First-principles data

reaction Rh(MeCp)(chd)* → Rh(cyclo[CH2CHCHCHCHCH])(MeCp)* + H* on Rh(100), chd: 1,3-cyclohexadiene by harmonic transition-state theory on rev-vdW-DF2 (remark: this method missed its lab check on barriers; a lower path, on which other bonds change too, may exist) → reactive sticking coefficient at 300 °C (log10) 0.0